| Compound | Space group | System | Functional | Result |
|---|---|---|---|---|
| rock-salt TiN | Fm-3m | -1% uniaxial strain along [001] | PBE+D3(BJ)-ATM | DOS at E$_{F}$ 0.408 states/eV per atom; mean magnitude of the group velocity on the Fermi surface 7.289 10⁵ m/s; E(ε) − E(0) 1.882 meV per atom; uniaxial stress σ (positive in tension) -6.526 GPa |
| TaV2MoCN3 | P3m1, no. 156 | +2.4% biaxial strain parallel to (0001) | GGA-PBEsol | DOS at E$_{F}$ 0.298 states/eV per atom |
| NbTi$_{3}$Si$_{2}$Ge$_{2}$ | Pm | ε$_{biax}$ = +3% in the (001) plane | GGA-PBE | DOS at E$_{F}$ 0.660 states/eV per atom; E(ε) − E(0) 12.71 meV per atom; average of the two in-plane principal stresses (tension taken as positive) 4.078 GPa |
| TiMoSe$_{4}$ | P$\bar{6}$m2 | at a pressure of 6 GPa | vdW-DF | DOS at E$_{F}$ 0.223 states/eV per atom |
| ErNbC$_{2}$ | R$\bar{3}$m | - | r²SCAN | DOS at E$_{F}$ 1.479 states/eV per atom; mean magnitude of the group velocity on the Fermi surface 1.011 10⁵ m/s; spin polarisation of the electronic states near the Fermi level -90.27 %; maximum site-projected spin moment 2.944 Bohr magnetons |
| Pt | - | ε$_{biax}$ = -1.2% in the (111) plane | PBE+SOC | DOS at E$_{F}$ 1.555 states/eV per atom; mean magnitude of the group velocity on the Fermi surface 4.096 10⁵ m/s |
| Cu$_{5}$CoSn$_{2}$ | Pmm2 | at a pressure of 5 GPa | GGA-PBEsol | DOS at E$_{F}$ 0.523 states/eV per atom |
| Ti3Sn | Pm-3m | - | r²SCAN | DOS at E$_{F}$ 0.929 states/eV per atom; mean magnitude of the group velocity on the Fermi surface 2.105 10⁵ m/s |
| ThCr2Si2-type BaPd$_{2}$As$_{2}$ | I4/mmm | same cell size and shape as BaNi$_{2}$As$_{2}$ | LDA | DOS at E$_{F}$ 0.871 states/eV per atom |
| C15 HfNi2 | Fd-3m | - | optB88-vdW | DOS at E$_{F}$ 0.635 states/eV per atom |
| PdPbBi | I4mm | (001) plane strained biaxially by +1.5%, remaining dimensions unchanged | optB88-vdW | DOS at E$_{F}$ 0.443 states/eV per atom; mean magnitude of the group velocity on the Fermi surface 8.261 10⁵ m/s; E(ε) − E(0) 3.940 meV per atom; average of the two in-plane principal stresses (tension taken as positive) 1.524 GPa |
| Cs2CrCl4 | I4/mmm | +1% biaxial strain in the (001) plane | GGA-PBEsol | DOS at E$_{F}$ 0.118 states/eV per atom; spin polarisation of the electronic states near the Fermi level 100 %; maximum site-projected spin moment 3.631 Bohr magnetons; E(ε) − E(0) 0.676 meV per atom; average of the two in-plane principal stresses (tension taken as positive) 0.482 GPa |